First-principles data

Q: What does BEEF-vdW on rescaled rev-vdW-DF2 geometries give for H in place of one Al atom 2.1 Å below the Al/Ru-terminated RuAl(110) surface (H sits at the side of the vacancy, whose formation is included) (remark: the same calculation in rev-vdW-DF2 missed its lab check on pure metals; metastable, as a structure with a displaced host atom lies over 1 eV lower)?
A: The E_f(H_Al) with μ_H = ½ E(H2, g) and μ_Al from bulk Al is 3.81 eV and the segregation energy E_seg with respect to the same type of site at a depth of 4.2 Å (negative if this site is favoured) is -0.25 eV.

Task: estimate the RPBE on rescaled rev-vdW-DF2 geometries result for Ru in place of one Si atom in the top plane of the Ni/Si-terminated NiSi(010) surface (axes b < a < c, Ru relaxes off the site) (remark: the same calculation in rev-vdW-DF2 missed its lab check on pure metals; a host atom moved far off its site).
Answer: E_sub (Ru replacing Si, solid Ru and Si as references) 1.54 eV and segregation energy E_seg with respect to the same type of site at a depth of 5.0 Å (negative if this site is favoured) -1.02 eV

Q: What does rev-vdW-DF2 give for a single Pt-for-Mo substitution 2.4 Å deep in the Si-terminated (10-11) slab of hexagonal MoSi2 (remark: this method missed its lab check on pure metals)?
A: The E_sub (Pt replacing Mo, solid Pt and Mo as references) is 0.48 eV and the segregation energy E_seg with respect to the same type of site at a depth of 4.6 Å (negative if this site is favoured) is -0.74 eV.

Q: What does BEEF-vdW on rescaled rev-vdW-DF2 geometries give for substitutional Rh at a top-layer Si site of the Si-terminated IrSi(011) surface (axes b < a < c) (remark: the same calculation in rev-vdW-DF2 missed its lab check on pure metals)?
A: The E_sub (Rh replacing Si, solid Rh and Si as references) is 1.99 eV.

Task: estimate the PBEsol on r2SCAN geometries result for amorphous Cu50Ta50 with one Cu atom replaced by Sb (mean over sites) (remark: not checked against measurements; a learned potential made the glass; only 2 sites gave a value).
Answer: substitution energy relative to bulk Sb and bulk Cu 0.18 eV

Q: What does r2SCAN+rVV10 on rescaled rev-vdW-DF2 geometries give for Sc in place of one Cu atom 4.1 Å below the Cu(111) surface (remark: the same calculation in rev-vdW-DF2 missed its lab check on pure metals)?
A: The E_sub (Sc replacing Cu, solid Sc and Cu as references) is 0.00 eV.

Q: What does r2SCAN+rVV10 on rescaled rev-vdW-DF2 geometries give for Ti(0001) with one Ti atom 2.2 Å below the surface replaced by Pd (remark: the same calculation in rev-vdW-DF2 missed its lab check on pure metals; magnetic, but relaxed without spin)?
A: The E_sub (Pd replacing Ti, solid Pd and Ti as references) is -0.58 eV and the segregation energy E_seg with respect to the same type of site at a depth of 4.5 Å (negative if this site is favoured) is 0.31 eV.

Q: What does RPBE on rescaled rev-vdW-DF2 geometries give for H-substituted Al3Ti(110) (Al-terminated, one Al → H, site depth 5.4 Å) (H sits at the side of the vacancy, whose formation is included) (remark: the same calculation in rev-vdW-DF2 missed its lab check on pure metals)?
A: The E_f(H_Al) with μ_H = ½ E(H2, g) and μ_Al from bulk Al is 2.22 eV.

Q: What does r2SCAN+rVV10 on rescaled rev-vdW-DF2 geometries give for H in place of one Ru atom 3.0 Å below the Ru(10-10) surface (H sits at the side of the vacancy, whose formation is included) (remark: the same calculation in rev-vdW-DF2 missed its lab check on pure metals)?
A: The E_f(H_Ru) with μ_H = ½ E(H2, g) and μ_Ru from bulk Ru is 2.54 eV and the segregation energy E_seg with respect to the same type of site at a depth of 4.6 Å (negative if this site is favoured) is -0.02 eV.

Q: What does r2SCAN+rVV10 on rescaled rev-vdW-DF2 geometries give for Cu on one N site 4.3 Å below the TiN(100) surface (remark: the same calculation in rev-vdW-DF2 missed its lab check on pure metals; run without spin, though it may be magnetic)?
A: The substitution energy of Cu for N, Cu from solid Cu, N returned to gaseous NH3 minus 3/2 H2 is 5.80 eV.

Q: What does r2SCAN+rVV10 on rescaled rev-vdW-DF2 geometries give for one Sn atom filling a single Si vacancy 5.1 Å beneath the Si/Ti-terminated (0001) facet of Ti5Si3 (remark: the same calculation in rev-vdW-DF2 missed its lab check on pure metals; the slab may have a lower magnetic state)?
A: The substitution energy E_sub (Sn from solid α-Sn, Si to solid Si) is 1.49 eV.

Task: estimate the r²SCAN result for amorphous Cu50Ta50 with one Cu atom replaced by Be (mean over sites) (remark: not checked against measurements; a learned potential made the glass; only 2 sites gave a value).
Answer: substitution energy relative to bulk Be and bulk Cu -0.19 eV

Q: What does RPBE on rescaled rev-vdW-DF2 geometries give for palladium incorporated substitutionally at one lattice site 1.9 Å into ferromagnetic cobalt from its (0001) surface (remark: the same calculation in rev-vdW-DF2 missed its lab check on pure metals)?
A: The formation energy of substitutional Pd on the Co site, referenced to solid Pd and ferromagnetic solid Co is 0.46 eV and the segregation energy E_seg with respect to the same type of site at a depth of 4.0 Å (negative if this site is favoured) is 0.13 eV.

Task: estimate the RPBE on rescaled rev-vdW-DF2 geometries result for Si/Ti-terminated C54-TiSi2(131) with one Si atom 0.5 Å below the surface replaced by Hf (axes a < b < c, Hf relaxes off the site) (remark: the same calculation in rev-vdW-DF2 missed its lab check on pure metals).
Answer: E_sub (Hf replacing Si, solid Hf and Si as references) 0.06 eV and segregation energy E_seg with respect to the same type of site at a depth of 4.6 Å (negative if this site is favoured) -1.20 eV

Q: What does rev-vdW-DF2 give for Pd incorporated at one Si lattice site lying 2.1 Å under the mixed Ru/Si termination of CsCl-type RuSi(110) (remark: this method missed its lab check on pure metals)?
A: The E_sub (Pd replacing Si, solid Pd and Si as references) is 2.13 eV and the segregation energy E_seg with respect to the same type of site at a depth of 4.2 Å (negative if this site is favoured) is -0.12 eV.

Q: What does r2SCAN+rVV10 on rescaled rev-vdW-DF2 geometries give for Ru in place of one Ti atom 0.8 Å below the Si/Ti-terminated TiSi(210) surface (axes b < c < a) (remark: the same calculation in rev-vdW-DF2 missed its lab check on pure metals)?
A: The E_sub (Ru replacing Ti, solid Ru and Ti as references) is 0.81 eV and the segregation energy E_seg with respect to the same type of site at a depth of 5.1 Å (negative if this site is favoured) is -0.61 eV.